At the HSE06 level, a sodium-for-indium substitution in chalcopyrite CuInSe2 (space group I-42d, #122) (site fraction 1/8) shows a calculated largest energy gap near the Fermi level of 0.744 eV and a calculated energy of the lowest unoccupied state relative to the highest occupied state of 0.000 eV. Experiment gives undoped CuInSe2 (chalcopyrite, I-42d) a band gap of 1.02 eV. According to HSE06, As substituting for Sn (10-fold site) in Pd2AgSn4 (space group R-3m) (1 in 16) has an energy of substitution of 0.4 eV. According to PBEsol+D3(BJ), a zinc-for-gallium substitution (site 1 of 2) in SrGa4O7 (space group C2/c, #15) (site fraction 1/8) (remark: doubtful: it includes the strain energy of another functional's geometry) has an energy of substitution of 3.2 eV. At the MS1 level, a neutral Fr vacancy in FrAsH (space group C2/m) (36-atom cell, from the pure elements) (remark: doubtful: it includes the strain energy of another functional's geometry) shows an energy of formation of 1.5 eV. According to PBEsol, the (110) surface of Ni3Sn2Sb (space group Cmcm) (11.8 Å film) has a WF of 4.6 eV. According to r²SCAN, TiNiSi2 (space group P4/nmm) has a density of states within about 0.2 eV of the Fermi energy of 0.688 states/eV per atom. According to LDA, Sc2FeAg(1 1 0) surface (space group P4/mmm, #123) (4.4 Å thin film) (remark: doubtful) has a γ_surf of 1.5 J m⁻². According to r²SCAN, HfMn6Sn6(10-11) surface (space group P6/mmm, #191) (8.2 Å thin film) (remark: doubtful) has a WF of 4.4 eV. At the HSE06+D3(BJ) level, a neutral hydrogen interstitial in Ta2NbWS8 (space group P-6m2, #187) (supercell size: 36 atoms) shows a density of states within about 0.4 eV of the Fermi energy of 0.362 states/eV per atom. At the PBEsol level, a neutral Zn-on-Ca antisite in Ca2ZnNSb (space group P4/mmm) (30-atom cell) shows a density of states within about 0.4 eV of the Fermi energy of 0.130 states/eV per atom. According to PBEsol, a neutral hydrogen interstitial in Zn7Al (space group C2/m, #12) (32-atom simulation cell, Al-rich chemical potentials) has an energy of formation of 0.8 eV. At the r²SCAN level, a rhodium-for-zirconium substitution in B1 ZrN (site fraction 1/16) shows a density of states within about 0.4 eV of the Fermi energy of 0.303 states/eV per atom.